First-principles data

When a free-standing (001) slab of antipolar orthorhombic (Pbca) HfO2 with 6 cation layers (indices referred to a 10.0 × 5.2 × 5.0 Å cell, clean surfaces, 2 Al substituting for Hf and 1 O vacancy per 52 Å² surface cell, dopants in the second cation layer from the surface) is calculated with r2SCAN+rVV10 (remark: not checked against measurements; includes a move of the O vacancy to the surface), the solution energy (taking up corundum and giving off monoclinic HfO2) is 0.543 eV per Al and the change on doping in the vacuum-level step (face near the dopants minus far face) is 1.08 eV.